Calculated properties

r2SCAN meta-GGA gives Hf2VAl3 (R-3m) a bulk modulus B of 128 GPa.

r2SCAN meta-GGA gives orthorhombic W3B (#63) a ρ_calc of 17.59 g/cm^3, an energy relative to the most stable decomposition products of 77 meV atom⁻¹, an energy of cohesion of 7.65 eV atom⁻¹ and an electronic density of states at the Fermi level N(EF) of 0.49 per eV per atom.

r2SCAN's bands fitted to HSE06's (with spin-orbit coupling) gives trigonal Bi4In2Se9 (#165) a band gap used in the calculation (HSE06 with spin-orbit coupling) of 0.41 eV.

HSE06 hybrid DFT gives tetragonal Ga2GeSe (#122) a calculated Eg^dir of 1.28 eV and a calculated SOC-corrected band gap of 1.18 eV.

r2SCAN+rVV10 gives monoclinic HfMo2O8 (#12) a magnetization M of 0.0 μ_B/atom.

r2SCAN+U+rVV10 gives BaTiF6 (R-3m) a bulk modulus B of 64 GPa.

HSE06 hybrid DFT gives cubic antiperovskite Ca3SnO a calculated Eg^dir of 0.38 eV, a ρ_calc of 3.76 g/cm^3 and an energy relative to the most stable decomposition products of -49 meV atom⁻¹.

r2SCAN meta-GGA gives cubic ThRhCd2 (#225) a magnetization M of 0.0 μ_B/atom.